Compound & Space group & Functional & Result \\
\hline
Sn5PTe4 & Imm2 & r2SCAN+rVV10 & minimum tin–phosphorus bond distance d_min 2.71 Å; minimum tin–tellurium bond distance d_min 3.04 Å \\
TiCo2Cu & P4/mmm & r²SCAN & minimum cobalt–copper bond distance d_min 2.51 Å; minimum titanium–cobalt bond distance d_min 2.51 Å \\
LaAs3O9 & C2221 & r²SCAN & minimum arsenic–oxygen bond distance d_min 1.63 Å; minimum lanthanum–oxygen bond distance d_min 2.42 Å \\
KPb2TiBr8 & P-1 & r2SCAN+U+rVV10 & minimum titanium–bromine bond distance d_min 2.57 Å; minimum lead–bromine bond distance d_min 2.84 Å; minimum potassium–bromine bond distance d_min 3.27 Å \\
CaEuCr2O6 & Pmn21 & r2SCAN+U & minimum chromium–oxygen bond distance d_min 1.92 Å; minimum europium–oxygen bond distance d_min 2.32 Å; minimum calcium–oxygen bond distance d_min 2.34 Å \\
C7H3Br2N & C2/m & r2SCAN+rVV10 & minimum carbon–hydrogen bond distance d_min 1.08 Å; minimum carbon–nitrogen bond distance d_min 1.16 Å; distance between nearest carbon atoms 1.38 Å; minimum carbon–bromine bond distance d_min 1.89 Å \\
Cu3GaF8 & P21 & r2SCAN+U & minimum gallium–fluorine bond distance d_min 1.86 Å; minimum copper–fluorine bond distance d_min 1.91 Å \\
Zr4SiC2 & Cmcm & r²SCAN & minimum zirconium–carbon bond distance d_min 2.28 Å; minimum zirconium–silicon bond distance d_min 2.65 Å \\
FrH2Cl3 & C2/c & r2SCAN+rVV10 & minimum hydrogen–chlorine bond distance d_min 1.38 Å; minimum francium–chlorine bond distance d_min 3.51 Å \\
ScPt2B & P6222 & r²SCAN & minimum platinum–boron bond distance d_min 2.04 Å; minimum scandium–boron bond distance d_min 2.89 Å \\
Ca4Pt3Au & Pmm2 & r²SCAN & minimum platinum–gold bond distance d_min 2.78 Å; distance between nearest platinum atoms 2.78 Å; minimum calcium–platinum bond distance d_min 2.93 Å \\
C16H15BrCl3NO2 & P-1 & r2SCAN+rVV10 & minimum hydrogen–oxygen bond distance d_min 0.98 Å; minimum hydrogen–nitrogen bond distance d_min 1.02 Å; minimum carbon–hydrogen bond distance d_min 1.08 Å; minimum carbon–oxygen bond distance d_min 1.23 Å; distance between nearest carbon atoms 1.34 Å; minimum carbon–nitrogen bond distance d_min 1.37 Å \\
Sc2FeAu & P4/mmm & r²SCAN & minimum scandium–iron bond distance d_min 2.79 Å; minimum scandium–gold bond distance d_min 2.92 Å \\
PbBi2Nb2O9 & Cmc21 & r²SCAN & minimum niobium–oxygen bond distance d_min 1.87 Å; minimum bismuth–oxygen bond distance d_min 2.16 Å; minimum lead–oxygen bond distance d_min 2.44 Å \\
Tl2U2SnTe6 & C2/m & r2SCAN+rVV10 & minimum uranium–tellurium bond distance d_min 3.06 Å; minimum tin–tellurium bond distance d_min 3.17 Å; minimum thallium–tellurium bond distance d_min 3.40 Å \\
LaGe2 & Cmmm & r²SCAN & distance between nearest germanium atoms 2.51 Å; minimum lanthanum–germanium bond distance d_min 3.26 Å \\
SnAsN & P21/c & r2SCAN+rVV10 & distance between nearest nitrogen atoms 1.10 Å; minimum tin–arsenic bond distance d_min 2.75 Å \\
PtTl2 & I4/mcm & r²SCAN & distance between nearest platinum atoms 2.82 Å; minimum platinum–thallium bond distance d_min 2.96 Å \\
HfTi2NiRh2Al3 & Amm2 & r²SCAN & minimum nickel–aluminum bond distance d_min 2.39 Å; minimum rhodium–aluminum bond distance d_min 2.60 Å; minimum titanium–rhodium bond distance d_min 2.65 Å; minimum hafnium–rhodium bond distance d_min 2.73 Å \\
KLaZrO4 & P-421m & r²SCAN & minimum zirconium–oxygen bond distance d_min 1.90 Å; minimum lanthanum–oxygen bond distance d_min 2.32 Å; minimum potassium–oxygen bond distance d_min 2.67 Å \\
Sc3RuPd2Ga3 & P-62m & r²SCAN & minimum ruthenium–gallium bond distance d_min 2.61 Å; minimum palladium–gallium bond distance d_min 2.68 Å; minimum scandium–palladium bond distance d_min 2.80 Å \\
Eu2OI2 & Ibam & r2SCAN+rVV10 & minimum europium–oxygen bond distance d_min 2.35 Å; minimum europium–iodine bond distance d_min 3.32 Å \\
MgFe2O4 & C2/m & r2SCAN+U & minimum iron–oxygen bond distance d_min 1.92 Å; minimum magnesium–oxygen bond distance d_min 2.06 Å \\
CaMg2Au4Al & R-3m & r²SCAN & minimum gold–aluminum bond distance d_min 2.62 Å; minimum magnesium–gold bond distance d_min 2.72 Å; minimum calcium–gold bond distance d_min 3.10 Å \\